[DFT (r2SCAN)] AgAuZn2 in Fm-3m: relative increase in electrical resistivity with temperature at room temperature = 0.34 % per K, electrical resistivity at 77 K = 1.5 micro-ohm cm, resistivity of a 8 nm nanowire along the most favorable of the three axes at room temperature = 17 micro-ohm cm, 300 K current-weighted mean free path of conduction electrons = 14 nm, τ_Drude (300 K) = 8.6 fs, electron thermal conductivity k_e at room temperature (WF law) = 110 W/(m K)
[DFT (r2SCAN)] YPdAl4Ge2 in R-3m: relative increase in electrical resistivity with temperature at room temperature = 0.39 % per K, electrical resistivity at 77 K = 2.2 micro-ohm cm, resistivity of a 8 nm nanowire along the most favorable of the three axes at room temperature = 34 micro-ohm cm, 300 K current-weighted mean free path of conduction electrons = 17 nm, τ_Drude (300 K) = 19 fs, electron thermal conductivity k_e at room temperature (WF law) = 39 W/(m K)
[DFT (r2SCAN)] palladium diselenide in Pa-3: relative increase in electrical resistivity with temperature at room temperature = 0.35 % per K, electrical resistivity at 77 K = 13 micro-ohm cm, resistivity of a 8 nm nanowire along the most favorable of the three axes at room temperature = 93 micro-ohm cm, 300 K current-weighted mean free path of conduction electrons = 3.8 nm, τ_Drude (300 K) = 5.6 fs, electron thermal conductivity k_e at room temperature (WF law) = 10 W/(m K)
[PBEsol + spin-orbit coupling] dihafnium sulfide in P6_3/mmc: relative increase in electrical resistivity with temperature at room temperature = 0.36 % per K, electrical resistivity at 77 K = 7.5 micro-ohm cm, resistivity of a 8 nm nanowire along the most favorable of the three axes at room temperature = 61 micro-ohm cm, 300 K current-weighted mean free path of conduction electrons = 5.3 nm, τ_Drude (300 K) = 12 fs, electron thermal conductivity k_e at room temperature (WF law) = 16 W/(m K)
[DFT (r2SCAN)] LaCuGa3 in I4mm: relative increase in electrical resistivity with temperature at room temperature = 0.35 % per K, electrical resistivity at 77 K = 3.6 micro-ohm cm, resistivity of a 8 nm nanowire along the most favorable of the three axes at room temperature = 40 micro-ohm cm, 300 K current-weighted mean free path of conduction electrons = 9.7 nm, τ_Drude (300 K) = 11 fs, electron thermal conductivity k_e at room temperature (WF law) = 37 W/(m K)
[DFT (r2SCAN)] GeIn4La3 in I4/mcm: relative increase in electrical resistivity with temperature at room temperature = 0.34 % per K, electrical resistivity at 77 K = 34 micro-ohm cm, resistivity of a 8 nm nanowire along the most favorable of the three axes at room temperature = 200 micro-ohm cm, 300 K current-weighted mean free path of conduction electrons = 2.3 nm, τ_Drude (300 K) = 6.2 fs, electron thermal conductivity k_e at room temperature (WF law) = 4.5 W/(m K)
[DFT (r2SCAN)] ordered ZrSb0.5P0.5 in P6_3/mmc: relative increase in electrical resistivity with temperature at room temperature = 0.38 % per K, electrical resistivity at 77 K = 4.0 micro-ohm cm, resistivity of a 8 nm nanowire along the most favorable of the three axes at room temperature = 66 micro-ohm cm, 300 K current-weighted mean free path of conduction electrons = 14 nm, τ_Drude (300 K) = 26 fs, electron thermal conductivity k_e at room temperature (WF law) = 24 W/(m K)
[DFT (r2SCAN)] La2RhN3 in Immm: relative increase in electrical resistivity with temperature at room temperature = 0.44 % per K, electrical resistivity at 77 K = 1.7 micro-ohm cm, resistivity of a 8 nm nanowire along the most favorable of the three axes at room temperature = 8.9 micro-ohm cm, 300 K current-weighted mean free path of conduction electrons = 11 nm, τ_Drude (300 K) = 19 fs, electron thermal conductivity k_e at room temperature (WF law) = 41 W/(m K)
[DFT (r2SCAN)] MoVW2 in F-43m: relative increase in electrical resistivity with temperature at room temperature = 0.39 % per K, electrical resistivity at 77 K = 0.45 micro-ohm cm, resistivity of a 8 nm nanowire along the most favorable of the three axes at room temperature = 16 micro-ohm cm, 300 K current-weighted mean free path of conduction electrons = 21 nm, τ_Drude (300 K) = 22 fs, electron thermal conductivity k_e at room temperature (WF law) = 170 W/(m K)
[DFT (r2SCAN)] AgPd2Pt in Cmmm: relative increase in electrical resistivity with temperature at room temperature = 0.35 % per K, electrical resistivity at 77 K = 1.6 micro-ohm cm, resistivity of a 8 nm nanowire along the most favorable of the three axes at room temperature = 11 micro-ohm cm, 300 K current-weighted mean free path of conduction electrons = 9.3 nm, τ_Drude (300 K) = 14 fs, electron thermal conductivity k_e at room temperature (WF law) = 85 W/(m K)
[DFT (r2SCAN)] trinickel silicide in Pm-3m: relative increase in electrical resistivity with temperature at room temperature = 0.37 % per K, electrical resistivity at 77 K = 5.1 micro-ohm cm, resistivity of a 8 nm nanowire along the most favorable of the three axes at room temperature = 62 micro-ohm cm, 300 K current-weighted mean free path of conduction electrons = 9.5 nm, τ_Drude (300 K) = 35 fs, electron thermal conductivity k_e at room temperature (WF law) = 20 W/(m K)
[DFT (r2SCAN)] B2La3N3Ni2 in I4/mmm: relative increase in electrical resistivity with temperature at room temperature = 0.42 % per K, electrical resistivity at 77 K = 2.8 micro-ohm cm, resistivity of a 8 nm nanowire along the most favorable of the three axes at room temperature = 34 micro-ohm cm, 300 K current-weighted mean free path of conduction electrons = 5.7 nm, τ_Drude (300 K) = 9.7 fs, electron thermal conductivity k_e at room temperature (WF law) = 26 W/(m K)
[DFT (r2SCAN)] AsPd2 in Cmc2_1: relative increase in electrical resistivity with temperature at room temperature = 0.34 % per K, electrical resistivity at 77 K = 19 micro-ohm cm, resistivity of a 8 nm nanowire along the most favorable of the three axes at room temperature = 110 micro-ohm cm, 300 K current-weighted mean free path of conduction electrons = 3.2 nm, τ_Drude (300 K) = 6.7 fs, electron thermal conductivity k_e at room temperature (WF law) = 8.7 W/(m K)
[PBEsol + spin-orbit coupling] tantalum diboride in I4_1/amd: relative increase in electrical resistivity with temperature at room temperature = 0.44 % per K, electrical resistivity at 77 K = 1.0 micro-ohm cm, resistivity of a 8 nm nanowire along the most favorable of the three axes at room temperature = 16 micro-ohm cm, 300 K current-weighted mean free path of conduction electrons = 7.3 nm, τ_Drude (300 K) = 7.5 fs, electron thermal conductivity k_e at room temperature (WF law) = 83 W/(m K)
[DFT (r2SCAN)] CaCu5-type Cu5La: relative increase in electrical resistivity with temperature at room temperature = 0.35 % per K, electrical resistivity at 77 K = 4.5 micro-ohm cm, resistivity of a 8 nm nanowire along the most favorable of the three axes at room temperature = 19 micro-ohm cm, 300 K current-weighted mean free path of conduction electrons = 5.1 nm, τ_Drude (300 K) = 8.0 fs, electron thermal conductivity k_e at room temperature (WF law) = 32 W/(m K)
[DFT (r2SCAN)] CuGe2PdSr in I-4m2: relative increase in electrical resistivity with temperature at room temperature = 0.35 % per K, electrical resistivity at 77 K = 4.6 micro-ohm cm, resistivity of a 8 nm nanowire along the most favorable of the three axes at room temperature = 28 micro-ohm cm, 300 K current-weighted mean free path of conduction electrons = 5.8 nm, τ_Drude (300 K) = 7.0 fs, electron thermal conductivity k_e at room temperature (WF law) = 32 W/(m K)
[DFT (r2SCAN)] IrSi3Y in I4mm: relative increase in electrical resistivity with temperature at room temperature = 0.39 % per K, electrical resistivity at 77 K = 3.3 micro-ohm cm, resistivity of a 8 nm nanowire along the most favorable of the three axes at room temperature = 42 micro-ohm cm, 300 K current-weighted mean free path of conduction electrons = 8.7 nm, τ_Drude (300 K) = 11 fs, electron thermal conductivity k_e at room temperature (WF law) = 29 W/(m K)
[DFT (r2SCAN)] CaGa2 in P6_3/mmc: relative increase in electrical resistivity with temperature at room temperature = 0.36 % per K, electrical resistivity at 77 K = 4.9 micro-ohm cm, 300 K current-weighted mean free path of conduction electrons = 32 nm, τ_Drude (300 K) = 42 fs, electron thermal conductivity k_e at room temperature (WF law) = 23 W/(m K), free-carrier plasma frequency = 1.9 eV
[DFT (r2SCAN)] In2NTi2 in R-3m: relative increase in electrical resistivity with temperature at room temperature = 0.40 % per K, electrical resistivity at 77 K = 3.9 micro-ohm cm, resistivity of a 8 nm nanowire along the most favorable of the three axes at room temperature = 45 micro-ohm cm, 300 K current-weighted mean free path of conduction electrons = 7.2 nm, τ_Drude (300 K) = 9.9 fs, electron thermal conductivity k_e at room temperature (WF law) = 21 W/(m K)
[DFT (r2SCAN)] CaHg2 in P6/mmm: relative increase in electrical resistivity with temperature at room temperature = 0.34 % per K, electrical resistivity at 77 K = 5.6 micro-ohm cm, resistivity of a 8 nm nanowire along the most favorable of the three axes at room temperature = 28 micro-ohm cm, 300 K current-weighted mean free path of conduction electrons = 6.8 nm, τ_Drude (300 K) = 7.4 fs, electron thermal conductivity k_e at room temperature (WF law) = 30 W/(m K)
[DFT (r2SCAN)] NdZn3 in Pnma: relative increase in electrical resistivity with temperature at room temperature = 0.35 % per K, electrical resistivity at 77 K = 15 micro-ohm cm, resistivity of a 8 nm nanowire along the most favorable of the three axes at room temperature = 89 micro-ohm cm, 300 K current-weighted mean free path of conduction electrons = 2.8 nm, τ_Drude (300 K) = 5.9 fs, electron thermal conductivity k_e at room temperature (WF law) = 9.7 W/(m K)
[DFT (r2SCAN)] TiAl3-type Ni3Ta: relative increase in electrical resistivity with temperature at room temperature = 0.37 % per K, electrical resistivity at 77 K = 1.2 micro-ohm cm, resistivity of a 8 nm nanowire along the most favorable of the three axes at room temperature = 20 micro-ohm cm, 300 K current-weighted mean free path of conduction electrons = 15 nm, τ_Drude (300 K) = 27 fs, electron thermal conductivity k_e at room temperature (WF law) = 76 W/(m K)
[DFT (r2SCAN)] Ir2Lu in Fd-3m: relative increase in electrical resistivity with temperature at room temperature = 0.35 % per K, electrical resistivity at 77 K = 15 micro-ohm cm, resistivity of a 8 nm nanowire along the most favorable of the three axes at room temperature = 110 micro-ohm cm, 300 K current-weighted mean free path of conduction electrons = 3.2 nm, τ_Drude (300 K) = 8.6 fs, electron thermal conductivity k_e at room temperature (WF law) = 9.7 W/(m K)
[DFT (r2SCAN)] AgSnTm in P6_3mc: relative increase in electrical resistivity with temperature at room temperature = 0.35 % per K, electrical resistivity at 77 K = 5.5 micro-ohm cm, resistivity of a 8 nm nanowire along the most favorable of the three axes at room temperature = 74 micro-ohm cm, 300 K current-weighted mean free path of conduction electrons = 27 nm, τ_Drude (300 K) = 41 fs, electron thermal conductivity k_e at room temperature (WF law) = 26 W/(m K)
[DFT (r2SCAN)] Ti5CN4 in Immm: relative increase in electrical resistivity with temperature at room temperature = 0.45 % per K, electrical resistivity at 77 K = 1.3 micro-ohm cm, resistivity of a 8 nm nanowire along the most favorable of the three axes at room temperature = 23 micro-ohm cm, 300 K current-weighted mean free path of conduction electrons = 4.3 nm, τ_Drude (300 K) = 6.0 fs, electron thermal conductivity k_e at room temperature (WF law) = 41 W/(m K)
[DFT (r2SCAN)] CrB-type tantalum monoboride: relative increase in electrical resistivity with temperature at room temperature = 0.44 % per K, electrical resistivity at 77 K = 0.90 micro-ohm cm, resistivity of a 8 nm nanowire along the most favorable of the three axes at room temperature = 23 micro-ohm cm, 300 K current-weighted mean free path of conduction electrons = 18 nm, τ_Drude (300 K) = 21 fs, electron thermal conductivity k_e at room temperature (WF law) = 81 W/(m K)
[DFT (r2SCAN)] Ca2CdPt2 in Immm: relative increase in electrical resistivity with temperature at room temperature = 0.35 % per K, electrical resistivity at 77 K = 2.1 micro-ohm cm, resistivity of a 8 nm nanowire along the most favorable of the three axes at room temperature = 20 micro-ohm cm, 300 K current-weighted mean free path of conduction electrons = 15 nm, τ_Drude (300 K) = 17 fs, electron thermal conductivity k_e at room temperature (WF law) = 68 W/(m K)
[DFT (r2SCAN)] Ni4P2Zr in P4_2/mnm: relative increase in electrical resistivity with temperature at room temperature = 0.38 % per K, electrical resistivity at 77 K = 5.1 micro-ohm cm, resistivity of a 8 nm nanowire along the most favorable of the three axes at room temperature = 49 micro-ohm cm, 300 K current-weighted mean free path of conduction electrons = 3.2 nm, τ_Drude (300 K) = 10 fs, electron thermal conductivity k_e at room temperature (WF law) = 17 W/(m K)
[DFT (r2SCAN)] Zr3C2N in P-3m1: relative increase in electrical resistivity with temperature at room temperature = 0.50 % per K, electrical resistivity at 77 K = 0.70 micro-ohm cm, resistivity of a 8 nm nanowire along the most favorable of the three axes at room temperature = 28 micro-ohm cm, 300 K current-weighted mean free path of conduction electrons = 14 nm, τ_Drude (300 K) = 15 fs, electron thermal conductivity k_e at room temperature (WF law) = 60 W/(m K)
[PBEsol + spin-orbit coupling] C14 Laves phase Re2Zr: relative increase in electrical resistivity with temperature at room temperature = 0.36 % per K, electrical resistivity at 77 K = 16 micro-ohm cm, resistivity of a 8 nm nanowire along the most favorable of the three axes at room temperature = 100 micro-ohm cm, 300 K current-weighted mean free path of conduction electrons = 1.6 nm, τ_Drude (300 K) = 5.0 fs, electron thermal conductivity k_e at room temperature (WF law) = 7.9 W/(m K)
[DFT (r2SCAN)] Ge6Rh7Sc4 in Im-3m: relative increase in electrical resistivity with temperature at room temperature = 0.37 % per K, electrical resistivity at 77 K = 5.8 micro-ohm cm, resistivity of a 8 nm nanowire along the most favorable of the three axes at room temperature = 64 micro-ohm cm, 300 K current-weighted mean free path of conduction electrons = 5.5 nm, τ_Drude (300 K) = 14 fs, electron thermal conductivity k_e at room temperature (WF law) = 17 W/(m K)
[DFT (r2SCAN)] AlMg2Ni3 in R-3m: relative increase in electrical resistivity with temperature at room temperature = 0.38 % per K, electrical resistivity at 77 K = 1.1 micro-ohm cm, resistivity of a 8 nm nanowire along the most favorable of the three axes at room temperature = 18 micro-ohm cm, 300 K current-weighted mean free path of conduction electrons = 18 nm, τ_Drude (300 K) = 34 fs, electron thermal conductivity k_e at room temperature (WF law) = 80 W/(m K)